Calculated properties

With r²SCAN, we obtain for Hf1 Mn1 W1 (space group Imma, orthorhombic) an absolute local spin moment on Mn including SOC of 2.25 μ_B. With r²SCAN+U+rVV10, we obtain for Br6 Rb2 W1 (space group C2/m, monoclinic) an absolute local spin moment on W including SOC of 1.36 μ_B. Calculations on CaSc2I6 (space group P-1) with r²SCAN+rVV10 yield an absolute local spin moment on Sc including SOC of 0.61 μ_B. Calculations on Mn1 Sb1 Se5 Sn2 (space group Cmc21, orthorhombic) with r²SCAN+rVV10 yield an absolute local spin moment on Mn including SOC of 3.76 μ_B. With r²SCAN+U, we obtain for Co1 Mg1 O4 Sn1 (space group Imma, orthorhombic) an absolute local spin moment on Co including SOC of 2.61 μ_B. With r²SCAN, we obtain for As1 N1 Ni1 Np1 (space group P4/nmm, tetragonal) an absolute local spin moment on Np including SOC of 2.40 μ_B and an absolute local spin moment on N including SOC of 0.21 μ_B. Calculations on Na2PuSe3 (space group C2/m) with r²SCAN+rVV10 yield an absolute local spin moment on Pu including SOC of 3.98 μ_B. With r²SCAN+rVV10, we obtain for Rb4CdPu3S8 (space group R-3m) an absolute local spin moment on Pu including SOC of 4.32 μ_B and a net spin magnetisation including spin-orbit coupling of 13.54 μB per formula unit. Calculations on Pa1 Rb3 Sb3 Se8 (space group R-3m, rhombohedral) with r²SCAN+rVV10 yield an absolute local spin moment on Pa including SOC of 0.87 μ_B and a net spin magnetisation including spin-orbit coupling of 0.92 μB per formula unit. With r²SCAN, we obtain for Ac1 Ce3 La4 N8 (space group R-3m, rhombohedral) an absolute local spin moment on Ce including SOC of 0.52 μ_B. With r²SCAN+U, we obtain for Cs2 O3 Pu1 (space group Cmc21, orthorhombic) an absolute local spin moment on Pu including SOC of 3.10 μ_B. Calculations on Cu1 Na1 O8 Pu2 (space group P-1, triclinic) with r²SCAN yield an absolute local spin moment on Cu including SOC of 0.63 μ_B and an absolute local spin moment on Pu including SOC of 1.32 μ_B.